Simulation summary

With r2SCAN+rVV10 on rescaled r2SCAN geometries, we obtain for He trapped at a vacancy of Mo in MoN (Pnma) (He next to 6 N and 4 Mo) (remark: not checked against measurements) a ZPE-uncorrected E_bind(He_i–vacancy) with attraction taken as positive of 3.12 eV and a He–vacancy binding energy (relative to interstitial He, positive for attraction, with r2SCAN ZPE correction) of 3.17 eV.